First-principles data

r2SCAN+rVV10 run on Co substituting for Zr in free-standing monolayer 1T-ZrSe2 (remark: depends on the cell's size; a carrier spreads over the cell; not checked against measurements) finished: formation energy when neutral (from hcp Co and hcp Zr) = 5.15 eV
rev-vdW-DF2 run on CH_S substitutional complex in monolayer 1T-PtS2 without substrate (remark: not checked against measurements) finished: formation energy when neutral (from graphite, H2 gas and α-S) = 2.87 eV
r2SCAN+rVV10 run on Nb substituting for W next to Cl substituting for S in free-standing single-layer 2H-WS2 (remark: a lower bound, as the guest's own compounds aren't counted; not checked against measurements) finished: ΔE_f(q = 0) at the W-rich limit, with μ_Nb set by Nb(bcc) and μ_Cl by Cl2(g) = -2.46 eV, ΔE_f(q = 0) at the S-rich limit, with μ_Nb set by Nb(bcc) and μ_Cl by Cl2(g) = -3.73 eV
HSE06 run on substitutional Pb on the Se site in freestanding 2H-MoSe2 monolayer (remark: a lower bound, as the guest's own compounds aren't counted; not checked against measurements) finished: E^f(q = 0) at the Mo-rich limit, Pb chemical potential set by bulk fcc Pb = 1.40 eV, E^f(q = 0) at the Se-rich limit, Pb chemical potential set by bulk fcc Pb = 2.55 eV